First-principles data

Compound	Space group	System	Functional	Atomic volume [Å3/atom]
SrSn2	P-3m1	-	r2SCAN meta-GGA	33.1
Mg2In2O5	P1	no spin	r2SCAN+U	11.4